First-principles data

Within LDA, ReWS₄ (space group P6̄m2) (on the lattice of WReSe4) is found to have a density of states within about 0.2 eV of the Fermi level of 0.474 states/eV per atom. Ga₂InSc₂N₅ (space group R3̄m) was studied in PBEsol, where its mean electron mass equals 0.43 electron masses.